| Crystal | Symmetry | Case | Theory | Remark | Result |
|---|---|---|---|---|---|
| Zr₂Pd₄ZnAl (101̄0) | P3̄m1, No. 164 | d_slab = 3.7 Å | PBEsol | - | mean density of states in a window of roughly ±0.2 eV centred on EF 0.797 states/eV per atom |
| Mg3Au4Zn | P4/mmm | - | PBEsol | - | mean density of states in a window of roughly ±0.2 eV centred on EF 0.252 states/eV per atom; G_Hill 31.31 GPa; modulus of elasticity (Hill average) 85.17 GPa; c11 116.9 GPa; c12 88.56 GPa; c13 96.96 GPa |
| Co3Al4 | R-3m | (0001) surface, 19.2 Å film | r2SCAN | - | mean density of states in a window of roughly ±0.2 eV centred on EF 0.680 states/eV per atom |
| Zr₅Ru (100) | C2/m, No. 12 | d_slab = 20.5 Å | r2SCAN+SOC | - | mean density of states in a window of roughly ±0.2 eV centred on EF 1.163 states/eV per atom |
| TaTiSi₂ (112̄0) | R3̄m, No. 166 | d_slab = 3.6 Å | r2SCAN | - | mean density of states in a window of roughly ±0.2 eV centred on EF 0.559 states/eV per atom |
| SrPdZnSn₂ | - | (100) thin film, ≈9-Å-thick layer, indices in the ordered crystal's lattice basis | MS-B86bl | doubtful | mean density of states in a window of roughly ±0.2 eV centred on EF 0.526 states/eV per atom |
| HfZrAuAg (110) | P4mm, No. 99 | d_slab = 12.2 Å | r2SCAN | - | mean density of states in a window of roughly ±0.2 eV centred on EF 0.614 states/eV per atom |
| Zr2IrP | P21/m | (001) surface, 7.1 Å film | BEEF-vdW | - | mean density of states in a window of roughly ±0.2 eV centred on EF 0.512 states/eV per atom |
| LiCu₂Si (110) | Fm3̄m, No. 225 | d_slab = 4.0 Å | r2SCAN | doubtful | mean density of states in a window of roughly ±0.2 eV centred on EF 0.258 states/eV per atom |
| ordered YTe₀.₅Se₀.₅ (110) | P4mm, No. 99 | d_slab = 14.5 Å | WC | - | mean density of states in a window of roughly ±0.2 eV centred on EF 0.522 states/eV per atom |
| TiV2Cr | P4/mmm | (110) surface, 8.3 Å film | HSE06 | - | mean density of states in a window of roughly ±0.2 eV centred on EF 0.684 states/eV per atom |
| YZr₂Ga | - | (110) thin film, thickness t ≈ 8 Å (ordered-cell indices), Ta substitution at the outermost Zr sites | r2SCAN | - | mean density of states in a window of roughly ±0.2 eV centred on EF 1.174 states/eV per atom |
| CaZnGe | P-6m2 | (11-20) surface, 8.4 Å film | vdW-DF3-opt2 | - | mean density of states in a window of roughly ±0.2 eV centred on EF 0.221 states/eV per atom |
| BaPdZn₂ (001) | Cmcm, No. 63 | d_slab = 15.1 Å | HSE06 | - | mean density of states in a window of roughly ±0.2 eV centred on EF 0.445 states/eV per atom |
| Mn4CuO8 | C2/m | (100) surface, 3.8 Å film | r2SCAN | - | mean density of states in a window of roughly ±0.2 eV centred on EF 0.336 states/eV per atom; electron spin polarization in an energy window around EF 100 %; largest on-site spin moment 3.419 μB |
| V₅Mo₇ (100) | C2/m, No. 12 | d_slab = 19.4 Å | HSE06 | - | mean density of states in a window of roughly ±0.2 eV centred on EF 0.562 states/eV per atom |
| W3MoC4 | Imm2 | (100) surface, 7.2 Å film | HSE06 | doubtful | mean density of states in a window of roughly ±0.2 eV centred on EF 0.249 states/eV per atom |
| PtCu₂Al (100) | I4̄m2, No. 119 | d_slab = 7.5 Å | rev-vdW-DF2 | - | mean density of states in a window of roughly ±0.2 eV centred on EF 0.371 states/eV per atom |
| Mg₂Zn₂Al (100) | P4/mbm, No. 127 | d_slab = 9.9 Å | LDA | - | mean density of states in a window of roughly ±0.2 eV centred on EF 0.425 states/eV per atom |
| Pt₅Ni | Cmmm, No. 65 | - | PBEsol+SOC | - | mean density of states in a window of roughly ±0.2 eV centred on EF 1.617 states/eV per atom; largest on-site spin moment 0.541 μB; highest atom-resolved orbital moment mL in absolute value 0.056 μB |
| Nb₂AgF₁₂ | P1̄, No. 2 | free-standing 2D crystal, thickness of 2 layers | r2SCAN | - | mean density of states in a window of roughly ±0.2 eV centred on EF 0.376 states/eV per atom |
| Ag2Al7 | P-31m | (11-20) surface, 10.2 Å film | optB88-vdW | - | mean density of states in a window of roughly ±0.2 eV centred on EF 0.329 states/eV per atom |
| RuIr | P-3m1 | (10-10) surface, 4.7 Å film | r2SCAN+rVV10 | - | mean density of states in a window of roughly ±0.2 eV centred on EF 1.021 states/eV per atom |
| IrPt₃Sb₈ (0001) | R3̄, No. 148 | d_slab = 3.7 Å | r2SCAN+rVV10+SOC | - | mean density of states in a window of roughly ±0.2 eV centred on EF 0.434 states/eV per atom |
| Zr4CoPt | P4/mcc | (101) surface, 8.3 Å film | HSE06 | - | mean density of states in a window of roughly ±0.2 eV centred on EF 0.737 states/eV per atom |
| ZrNiSi | I4/mmm, No. 139 | - | PBEsol | - | mean density of states in a window of roughly ±0.2 eV centred on EF 0.681 states/eV per atom; G_Hill 99.87 GPa; modulus of elasticity (Hill average) 250.5 GPa; c11 267.9 GPa; c12 115.6 GPa; c13 109.9 GPa |
| Nb₅Ga₃ (101) | I4/mcm, No. 140 | d_slab = 11.3 Å | BEEF-vdW | - | mean density of states in a window of roughly ±0.2 eV centred on EF 0.896 states/eV per atom |
| TiNiSi (101̄0) | P6̄2m, No. 189 | d_slab = 5.2 Å | r2SCAN | - | mean density of states in a window of roughly ±0.2 eV centred on EF 1.091 states/eV per atom |
| Mg₆PtGa₂ (101̄0) | P6̄2m, No. 189 | d_slab = 20.1 Å | r2SCAN+D3(BJ) | - | mean density of states in a window of roughly ±0.2 eV centred on EF 0.376 states/eV per atom |
| BaZn₂Sb₂ (100) | P4/nmm, No. 129 | d_slab = 12.6 Å | r2SCAN | doubtful | mean density of states in a window of roughly ±0.2 eV centred on EF 0.340 states/eV per atom |
| Hf₂Ru (101) | P4/mmm, No. 123 | d_slab = 12.3 Å | HSEsol | - | mean density of states in a window of roughly ±0.2 eV centred on EF 0.551 states/eV per atom |
| Hf₂Ta₃ (001) | C2/m, No. 12 | d_slab = 14.5 Å | PBEsol | - | mean density of states in a window of roughly ±0.2 eV centred on EF 1.226 states/eV per atom |